Simulation summary

formula & symmetry & method & result \\
\hline
Ba$_{2}$Sr$_{2}$ZnHgBi$_{4}$ & Cm, #8 & r2SCAN & mean interatomic distance between zinc and its 6 nearest neighbouring atoms 3.085 Å; mean interatomic distance between mercury and its 6 nearest neighbouring atoms 3.173 Å \\
Ag2Zn2TeO6 & C2/m & r2SCAN & mean interatomic distance between zinc and its 6 nearest neighbouring atoms 2.122 Å \\